Computed values

r²SCAN gives the Re3CoSi4 (11-23) surface in R3 (without spin polarization) a surface energy σ of 2.52 J/m2.

r²SCAN+rVV10 predicts that the Cs8Pb7HgBr24 (11-1) surface in P-1 has a surface energy σ of 0.28 J/m2.